Simulation summary

| Formula | Case | Functional | Remark | Smallest interatomic distance between non-bonded adsorbate W and surface Cl atoms [Å] | Largest change in d(W–F) from the free to the adsorbed molecule [Å] |
|---|---|---|---|---|---|
| WF6 adsorbed on Si0.5Ge0.5(100)-(2×1), with one Cl on each dimer atom | coverage 0.82 per nm², intact | r²SCAN+rVV10 | one random arrangement of the alloy | 3.97 | 0.007 |